crystal & space group & theory & result \\
\hline
CmIBr2 & C2/m, monoclinic & r²SCAN+rVV10 & theoretical Eg^dir 3.13 eV \\
Sr3Ag2Zn4 & C2/m, monoclinic & r2SCAN & reflectivity at 450 nm 68 %; reflectivity at 550 nm 67 %; reflectivity at 633 nm 67 %; reflectivity at 650 nm 67 % \\